- Ba3NF3 in P2_1/m, (0 1 0) face, 8.0 Å film: LDA electron affinity (EA) 0.40 eV
- Be8HfZr3 in Fmmm: PBEsol average volume per atom 13.2 Å³ per atom
- Na4HgP2 in R-3m, (11-20) face, 9.9 Å film: HSE06@PBE calculated direct gap Eg,dir 1.525 eV
- MgInAl in I4mm, neutral In monovacancy (V_In), 27-atom cell: r2SCAN mean outward relaxation of the nearest neighbours around the defect -0.065 angstrom, maximum host-atom displacement 0.188 angstrom
- LiSrP in P4/nmm, neutral Sr monovacancy (V_Sr), 24-atom cell, from the pure elements: MS-PBEl energy of formation 3.78 eV
- Ba2Zn7Al in P-4m2, Au-for-Zn substitution (Au_Zn) (site 4 of 5), 14.3% Au: HSEsol electronic DOS in a window of about ±0.4 eV centered on the Fermi energy 0.516 states/eV per atom
- Sb4S3Te3 in P2/m: r2SCAN+D3(BJ) E_form -0.19 eV/atom
- MgCd2Hg2S5 in I-4m2: PBEsol conduction-band effective mass 0.09 m_e
- Pt3Ge2 in Cmcm: HSE06 electronic DOS in a window of about ±0.4 eV centered on the Fermi energy 0.305 states/eV per atom
- TiRu6Al5 in C2/m: r2SCAN cell parameter a 4.242 angstrom, b 12.70 angstrom, unit-cell edge length c 5.998 angstrom
- MnFe4 in I4/mmm: PBEsol cell parameter a 2.776 angstrom, unit-cell edge length c 13.98 angstrom, ρ_calc 8.580 g/cm3, mean nearest-neighbour distance 2.407 angstrom, minimum interatomic distance 2.403 angstrom
- La2ScZrAs4 in P2/m, neutral La monovacancy (V_La) (site 2 of 2), 32-atom cell: r2SCAN mean outward relaxation of the nearest neighbours around the defect -0.005 angstrom, maximum host-atom displacement 0.084 angstrom
- KTlCdSnTe4 in I222, (010) surface, 4.2 Å film: HSE06 surface energy 0.16 J/m²
- AuAg in P-6m2: r2SCAN E_form -0.06 eV/atom [expt.: Ag0.5Au0.5 (alloy, Fm-3m): formation enthalpy -0.95 kcal/mol (solid solution)]
- Hf5Zr2N2 in C2/m: r2SCAN-L electronic DOS in a window of about ±0.2 eV centered on the Fermi energy 0.886 states/eV per atom
- Rh4SiP in R-3m, S-for-P substitution (S_P), 1 in 4: r2SCAN (remark: doubtful) substitutional energy 1.24 eV
- HfRh6Ge3P in P-6m2, neutral H interstitial, 33-atom cell: r2SCAN maximum host-atom displacement 0.323 angstrom
- ZrRhIn in Amm2: HSEsol electronic DOS in a window of about ±0.4 eV centered on the Fermi energy 0.584 states/eV per atom
- chalcopyrite AgAlSe2: B1WC calculated band-gap energy 2.22 eV [expt.: band gap 2.55 eV (chalcopyrite)]
- BaFeTeO6 in P312, neutral O vacancy, 27-atom cell, from the pure elements: SCAN+rVV10 (remark: doubtful: it includes the strain energy of another functional's geometry) energy of formation 2.86 eV
- ScHfZnIn in P4mm: optB88-vdW electronic DOS in a window of about ±0.2 eV centered on the Fermi energy 0.751 states/eV per atom, mean Fermi velocity ⟨vF⟩ 2.433 10⁵ m/s
- Sc6Sb2P in P-62m, In substituting for Sb, 16.7% In: r2SCAN+D3(BJ)-ATM electronic DOS in a window of about ±0.4 eV centered on the Fermi energy 1.080 states/eV per atom
- MgV4AlC2 in P-6m2, neutral Al monovacancy (v_Al), 32-atom cell: v2-sregTM electronic DOS in a window of about ±0.4 eV centered on the Fermi energy 0.686 states/eV per atom
- CdZn3Se4 in P-4m2, Sb-for-Se substitution (Sb_Se) (next to 4 Zn), 1 in 16: PBEsol substitutional energy 2.30 eV
- β-Ni2P2O7, neutral O monovacancy (V_O) (site 1 of 3), 33-atom cell: HSE06 (remark: not the ground state) mean outward relaxation of the nearest neighbours around the defect -0.443 angstrom, maximum host-atom displacement 0.445 angstrom
- Pb2SnSSe2 in Imm2: r2SCAN average volume per atom 27.8 Å³ per atom
- Sc6CoAg2 in Amm2, Zr-for-Sc substitution (Zr_Sc) (site 2 of 4), 1 in 18: PBEsol electronic DOS in a window of about ±0.4 eV centered on the Fermi energy 1.344 states/eV per atom
- CaPb2Br6, S substituting for Br (next to 3 Pb) in a sheet, 1 in 18: LDA total spin magnetic moment of the cell 1 μ_B, highest spin magnetic moment among all atomic sites 0.429 μ_B
- Mg5Ag4Zn in P4/mmm, neutral Mg monovacancy (V_Mg) (site 3 of 3), 40-atom cell, from the pure elements: r2SCAN energy of formation 1.05 eV
- Sb2Te3 in Fdd2: MS-B86bl (remark: doubtful: it relaxed to a cell whose proportions differ from the given one's by over 8%) conduction-band effective mass 0.11 m_e
- Y2AgNi3Ge4 in C222, Al-for-Ge substitution (Al_Ge) (site 2 of 3), 1 in 12: SCAN+rVV10 (remark: doubtful: it includes the strain energy of another functional's geometry) substitutional energy -0.21 eV
- Sn6Ge5Si in P3m1, Ga-for-Ge substitution (Ga_Ge) (site 2 of 5), 1 in 15: LDA (remark: doubtful: it includes the strain energy of another functional's geometry) substitutional energy -0.40 eV